DFT results

## VCo5Ga6 (space group Immm)
DFT-PBEsol results
N(E) within ~0.4 eV of EF: 0.655 states/eV per atom
DOS spin polarization near EF: 5.64 %
maximum atom-resolved spin moment: 1.454 μ_B